Relaxed structures from a DFT study of these cases, among others:
- the reaction 1/2 I2(g) → I(surface) on initially bare NiSi(010), in the setting Pnma, whose b is the shortest axis, after adsorbing 0.9 I per nm²
- the reaction I(g) → I(surface) on initially bare NiSi(010), in the setting Pnma, whose b is the shortest axis, after adsorbing 0.9 I per nm²
- the reaction HI(g) → I(surface) + 1/2 H2(g) on initially bare NiSi(010), in the setting Pnma, whose b is the shortest axis, after adsorbing 0.9 I per nm²
- the removal of one surface atom as Ni(g) on bare NiSi(010), in the setting Pnma, whose b is the shortest axis
- the reaction 1/2 I2(g) → I(surface) on initially bare NiSi(010), in the setting Pnma, whose b is the shortest axis, after adsorbing 3.5 I per nm²
- the reaction I(g) → I(surface) on initially bare NiSi(010), in the setting Pnma, whose b is the shortest axis, after adsorbing 3.5 I per nm²
- the reaction HI(g) → I(surface) + 1/2 H2(g) on initially bare NiSi(010), in the setting Pnma, whose b is the shortest axis, after adsorbing 3.5 I per nm²
- the removal of one surface atom as Ni(g) on initially bare NiSi(010), in the setting Pnma, whose b is the shortest axis, after adsorbing 3.5 I per nm²

They can include metastable forms and reference structures, such as a clean host or a free molecule. Learned potentials proposed many of the starting structures, and made any amorphous part.

The surface at one coverage (INi40Si40), relaxed in r2SCAN+rVV10 with the first 32 atoms held:
81
Lattice="10.1792 0 0 0 11.0949 0 0 0 26" pbc="T T F"
Si 4.181 0.468 2
Si 9.271 0.468 2
Si 1.636 2.305 2
Si 6.726 2.305 2
Ni 5.048 3.819 2
Ni 10.138 3.819 2
Ni 2.503 4.502 2
Ni 7.593 4.502 2
Si 4.181 6.016 2
Si 9.271 6.016 2
Si 1.636 7.853 2
Si 6.726 7.853 2
Ni 5.048 9.367 2
Ni 10.138 9.367 2
Ni 2.503 10.049 2
Ni 7.593 10.049 2
Ni 2.586 1.045 3.674
Ni 7.676 1.045 3.674
Ni 0.041 1.728 3.674
Ni 5.131 1.728 3.674
Si 3.453 3.242 3.674
Si 8.543 3.242 3.674
Si 0.908 5.079 3.674
Si 5.998 5.079 3.674
Ni 2.586 6.593 3.674
Ni 7.676 6.593 3.674
Ni 0.041 7.276 3.674
Ni 5.131 7.276 3.674
Si 3.453 8.79 3.674
Si 8.543 8.79 3.674
Si 0.908 10.626 3.674
Si 5.998 10.626 3.674
Si 4.179 5.842 5.185
Si 9.266 5.835 5.189
Si 1.634 8.031 5.186
Si 6.722 8.034 5.18
Si 4.173 0.58 5.435
Si 9.26 0.574 5.42
Si 1.618 2.196 5.427
Si 6.704 2.204 5.409
Ni 5.028 3.718 5.37
Ni 10.116 3.714 5.38
Ni 2.471 4.395 5.361
Ni 7.558 4.387 5.381
Ni 5.014 9.473 5.356
Ni 10.105 9.475 5.363
Ni 2.486 10.155 5.365
Ni 7.575 10.152 5.36
Ni 2.579 6.611 6.605
Ni 7.668 6.616 6.596
Ni 0.032 7.266 6.605
Ni 5.124 7.265 6.606
Si 0.875 5.167 6.901
Si 5.966 5.166 6.9
Si 3.418 8.712 6.901
Si 8.501 8.709 6.904
Ni 7.636 1.087 7.194
Si 3.516 3.307 7.167
Si 8.538 3.29 7.2
Si 0.967 10.545 7.17
Si 6.046 10.546 7.165
Ni 2.549 1.102 7.257
Ni 5.106 1.665 7.275
Ni 10.172 1.67 7.259
Ni 2.483 4.94 8.482
Ni 7.537 4.952 8.493
Ni 5.01 8.918 8.502
Ni 10.1 8.915 8.501
Si 4.14 -0.001 8.616
Si 1.583 2.781 8.586
Ni 4.983 4.209 8.606
Ni 10.054 4.193 8.586
Si 4.266 6.435 8.572
Si 9.341 6.419 8.554
Si 1.724 7.442 8.569
Si 6.796 7.417 8.574
Ni 7.508 9.645 8.621
Ni 2.437 9.664 8.615
Si 9.207 11.076 8.577
Si 6.671 2.708 8.725
I 7.128 1.894 11.054

The surface at one coverage (I4Ni40Si40), relaxed in r2SCAN+rVV10 with the first 32 atoms held:
84
Lattice="10.1792 0 0 0 11.0949 0 0 0 26" pbc="T T F"
Si 4.181 0.468 2
Si 9.271 0.468 2
Si 1.636 2.305 2
Si 6.726 2.305 2
Ni 5.048 3.819 2
Ni 10.138 3.819 2
Ni 2.503 4.502 2
Ni 7.593 4.502 2
Si 4.181 6.016 2
Si 9.271 6.016 2
Si 1.636 7.853 2
Si 6.726 7.853 2
Ni 5.048 9.367 2
Ni 10.138 9.367 2
Ni 2.503 10.049 2
Ni 7.593 10.049 2
Ni 2.586 1.045 3.674
Ni 7.676 1.045 3.674
Ni 0.041 1.728 3.674
Ni 5.131 1.728 3.674
Si 3.453 3.242 3.674
Si 8.543 3.242 3.674
Si 0.908 5.079 3.674
Si 5.998 5.079 3.674
Ni 2.586 6.593 3.674
Ni 7.676 6.593 3.674
Ni 0.041 7.276 3.674
Ni 5.131 7.276 3.674
Si 3.453 8.79 3.674
Si 8.543 8.79 3.674
Si 0.908 10.626 3.674
Si 5.998 10.626 3.674
Si 1.613 2.341 5.288
Ni 2.513 4.518 5.307
Si 9.217 5.94 5.251
Si 4.218 6.001 5.32
Si 1.659 7.943 5.272
Si 6.706 7.885 5.319
Ni 2.507 10.098 5.337
Si 4.206 0.501 5.358
Si 9.296 0.479 5.351
Si 6.688 2.27 5.358
Ni 5.045 3.805 5.362
Ni 10.089 3.773 5.354
Ni 7.562 4.454 5.362
Ni 5.034 9.384 5.368
Ni 10.133 9.424 5.434
Ni 7.577 10.062 5.357
Ni 0.027 7.257 6.741
Ni 2.573 1.179 6.927
Si 0.916 5.118 6.871
Ni 2.604 6.617 6.866
Ni 7.667 1.017 7.006
Si 3.456 3.304 7.038
Si 6.042 5.095 7.005
Ni 7.685 6.617 6.963
Ni 5.146 7.262 7.03
Si 3.42 8.738 7.006
Si 8.504 8.768 7.027
Ni 0.063 1.668 7.11
Ni 5.084 1.661 7.148
Si 8.522 3.17 7.092
Si 5.957 10.609 7.097
Si 1.411 10.433 7.326
Si 9.382 0.044 8.312
Ni 0.042 9.104 8.431
Si 3.791 0.158 8.505
Ni 5.022 3.857 8.509
Ni 10.123 3.892 8.457
Ni 2.384 4.723 8.529
Si 9.369 5.986 8.484
Si 1.669 2.521 8.583
Ni 7.58 4.529 8.612
Si 4.216 5.936 8.574
Si 6.714 7.896 8.636
Si 6.697 2.381 8.665
Si 1.361 7.165 8.749
Ni 4.943 9.322 8.658
Ni 7.507 10.015 8.651
Ni 2.473 9.217 8.983
I 7.206 0.751 10.688
I 2.809 1.344 10.733
I 7.2 6.339 10.723
I 3.917 8.472 10.933

The surface at one coverage (I4Ni40Si40), relaxed in r2SCAN+rVV10 with the first 32 atoms held:
84
Lattice="10.1792 0 0 0 11.0949 0 0 0 26" pbc="T T F"
Si 4.181 0.468 2
Si 9.271 0.468 2
Si 1.636 2.305 2
Si 6.726 2.305 2
Ni 5.048 3.819 2
Ni 10.138 3.819 2
Ni 2.503 4.502 2
Ni 7.593 4.502 2
Si 4.181 6.016 2
Si 9.271 6.016 2
Si 1.636 7.853 2
Si 6.726 7.853 2
Ni 5.048 9.367 2
Ni 10.138 9.367 2
Ni 2.503 10.049 2
Ni 7.593 10.049 2
Ni 2.586 1.045 3.674
Ni 7.676 1.045 3.674
Ni 0.041 1.728 3.674
Ni 5.131 1.728 3.674
Si 3.453 3.242 3.674
Si 8.543 3.242 3.674
Si 0.908 5.079 3.674
Si 5.998 5.079 3.674
Ni 2.586 6.593 3.674
Ni 7.676 6.593 3.674
Ni 0.041 7.276 3.674
Ni 5.131 7.276 3.674
Si 3.453 8.79 3.674
Si 8.543 8.79 3.674
Si 0.908 10.626 3.674
Si 5.998 10.626 3.674
Si 4.188 5.863 5.193
Si 9.285 5.854 5.209
Si 1.629 8.006 5.205
Si 6.713 8.04 5.175
Ni 2.47 4.415 5.322
Ni 4.994 9.467 5.337
Ni 10.095 9.457 5.347
Si 4.171 0.579 5.439
Si 9.265 0.575 5.431
Si 1.617 2.208 5.413
Si 6.7 2.197 5.415
Ni 5.036 3.73 5.362
Ni 10.117 3.721 5.41
Ni 7.555 4.389 5.375
Ni 2.489 10.136 5.378
Ni 7.583 10.15 5.377
Ni 2.602 6.598 6.634
Ni 7.658 6.607 6.56
Ni 5.123 7.289 6.64
Ni 0.035 7.277 6.685
Si 5.942 5.142 6.949
Si 0.918 5.154 6.936
Si 3.409 8.736 6.983
Si 8.498 8.72 6.971
Si 3.503 3.339 7.128
Si 0.954 10.515 7.146
Si 6.042 10.512 7.139
Ni 2.551 1.105 7.222
Ni 7.629 1.099 7.22
Si 8.534 3.297 7.186
Ni 10.173 1.649 7.296
Ni 5.114 1.653 7.303
Ni 7.55 4.98 8.513
Si 6.839 7.374 8.514
Si 1.626 2.755 8.589
Ni 10.072 4.153 8.587
Ni 2.47 5.009 8.631
Si 4.299 6.435 8.565
Si 9.376 6.38 8.608
Si 1.725 7.4 8.559
Ni 5.011 8.826 8.643
Ni 10.097 8.862 8.647
Si 4.138 11.079 8.592
Si 9.203 11.07 8.598
Si 6.689 2.746 8.73
Ni 4.933 4.186 8.7
Ni 7.476 9.646 8.725
Ni 2.394 9.673 8.734
I 3.267 3.405 10.742
I 5.849 10.145 10.762
I 0.792 10.296 10.767
I 7.647 2.44 11.052

The surface at one coverage (I8Ni40Si40), relaxed in r2SCAN+rVV10 with the first 32 atoms held:
88
Lattice="10.1792 0 0 0 11.0949 0 0 0 26" pbc="T T F"
Si 4.181 0.468 2
Si 9.271 0.468 2
Si 1.636 2.305 2
Si 6.726 2.305 2
Ni 5.048 3.819 2
Ni 10.138 3.819 2
Ni 2.503 4.502 2
Ni 7.593 4.502 2
Si 4.181 6.016 2
Si 9.271 6.016 2
Si 1.636 7.853 2
Si 6.726 7.853 2
Ni 5.048 9.367 2
Ni 10.138 9.367 2
Ni 2.503 10.049 2
Ni 7.593 10.049 2
Ni 2.586 1.045 3.674
Ni 7.676 1.045 3.674
Ni 0.041 1.728 3.674
Ni 5.131 1.728 3.674
Si 3.453 3.242 3.674
Si 8.543 3.242 3.674
Si 0.908 5.079 3.674
Si 5.998 5.079 3.674
Ni 2.586 6.593 3.674
Ni 7.676 6.593 3.674
Ni 0.041 7.276 3.674
Ni 5.131 7.276 3.674
Si 3.453 8.79 3.674
Si 8.543 8.79 3.674
Si 0.908 10.626 3.674
Si 5.998 10.626 3.674
Si 4.168 0.425 5.295
Si 9.264 0.454 5.303
Si 1.644 2.318 5.333
Si 6.734 2.335 5.332
Ni 10.117 3.817 5.336
Ni 2.487 4.517 5.322
Ni 7.575 4.476 5.347
Si 4.174 6.001 5.303
Si 9.258 5.971 5.294
Si 1.644 7.883 5.332
Si 6.733 7.866 5.332
Ni 5.027 9.365 5.337
Ni 2.486 10.024 5.346
Ni 7.576 10.064 5.322
Ni 5.038 3.843 5.38
Ni 10.127 9.391 5.381
Ni 2.648 1.03 6.931
Ni 5.126 1.701 6.925
Ni 0.022 1.761 6.879
Ni 7.737 6.577 6.93
Ni 0.036 7.247 6.924
Ni 5.111 7.308 6.879
Ni 7.672 1.059 6.987
Si 3.384 3.178 6.962
Si 0.91 5.05 7.011
Si 6.041 5.157 7.05
Ni 2.582 6.606 6.987
Si 8.47 8.724 6.962
Si 6 10.597 7.011
Si 8.542 3.286 7.122
Si 3.453 8.834 7.122
Si 0.953 10.705 7.05
Si 9.312 0.465 8.545
Ni 4.937 3.86 8.49
Si 4.222 6.013 8.546
Ni 10.026 9.406 8.485
Si 6.591 2.331 8.642
Ni 2.526 4.53 8.622
Si 1.501 7.88 8.641
Ni 7.616 10.077 8.622
Si 4.055 0.521 8.705
Ni 10.145 3.994 8.7
Ni 7.493 4.484 8.708
Si 9.145 6.067 8.703
Ni 5.056 9.542 8.701
Ni 2.403 10.031 8.709
Si 6.233 0.289 9.843
Si 1.144 5.838 9.842
I 9.905 2.068 10.412
I 3.499 2.854 10.366
I 4.816 7.616 10.413
I 8.592 8.405 10.367
I 7.227 4.785 11.211
I 2.142 10.334 11.213
I 6.301 0.28 12.303
I 1.212 5.827 12.302

The surface at one coverage (I12Ni40Si40), relaxed in r2SCAN+rVV10 with the first 32 atoms held:
92
Lattice="10.1792 0 0 0 11.0949 0 0 0 26" pbc="T T F"
Si 4.181 0.468 2
Si 9.271 0.468 2
Si 1.636 2.305 2
Si 6.726 2.305 2
Ni 5.048 3.819 2
Ni 10.138 3.819 2
Ni 2.503 4.502 2
Ni 7.593 4.502 2
Si 4.181 6.016 2
Si 9.271 6.016 2
Si 1.636 7.853 2
Si 6.726 7.853 2
Ni 5.048 9.367 2
Ni 10.138 9.367 2
Ni 2.503 10.049 2
Ni 7.593 10.049 2
Ni 2.586 1.045 3.674
Ni 7.676 1.045 3.674
Ni 0.041 1.728 3.674
Ni 5.131 1.728 3.674
Si 3.453 3.242 3.674
Si 8.543 3.242 3.674
Si 0.908 5.079 3.674
Si 5.998 5.079 3.674
Ni 2.586 6.593 3.674
Ni 7.676 6.593 3.674
Ni 0.041 7.276 3.674
Ni 5.131 7.276 3.674
Si 3.453 8.79 3.674
Si 8.543 8.79 3.674
Si 0.908 10.626 3.674
Si 5.998 10.626 3.674
Si 4.157 0.443 5.306
Si 9.235 0.475 5.338
Si 1.603 2.334 5.341
Si 6.722 2.303 5.343
Ni 10.08 3.792 5.343
Ni 2.533 4.529 5.344
Ni 7.57 4.498 5.285
Si 9.253 6.004 5.315
Si 1.619 7.882 5.312
Ni 5.039 9.366 5.338
Ni 2.477 10.038 5.327
Ni 7.581 10.055 5.339
Ni 5.065 3.84 5.412
Si 4.223 6.055 5.398
Si 6.711 7.846 5.372
Ni 10.114 9.383 5.365
Si 0.945 5.104 6.848
Ni 2.577 1.105 6.948
Ni 2.592 6.63 6.905
Ni 5.097 1.717 6.966
Ni 10.155 1.701 6.976
Si 3.444 3.248 6.966
Si 8.455 3.274 7.028
Si 6.061 5.134 7.026
Ni 7.761 6.607 6.976
Ni 0.049 7.283 6.99
Ni 5.219 7.271 7.024
Si 3.464 8.765 7.023
Si 8.501 8.776 7.034
Si 0.927 10.646 7.033
Si 5.997 10.65 6.985
Ni 7.642 1.09 7.084
Ni 10.146 3.839 8.336
Si 6.391 2.758 8.441
Si 4.003 0.399 8.501
Si 9.301 5.86 8.506
Ni 4.953 9.492 8.502
Si 9.28 0.356 8.612
Si 1.641 7.972 8.556
Ni 10.037 9.367 8.601
Ni 7.503 10.027 8.615
Ni 7.508 4.597 8.668
Ni 2.393 10.022 8.668
Ni 1.266 5.886 9.063
I 3.534 4.752 9.235
Ni 5.876 0.829 9.439
I 6.234 7.925 9.74
I 0.912 2.148 9.78
I 7.927 0.821 10.867
Si 0.776 6.382 11.129
I 9.564 8.544 11.133
I 2.477 10.295 11.246
Si 4.698 0.49 11.331
I 7.297 4.667 11.292
I 4.082 2.561 12.574
Si 9.425 5.241 12.562
I 2.641 6.568 12.778
I 5.701 10.132 13.146
I 0.06 3.155 13.555
I 8.624 6.634 14.423
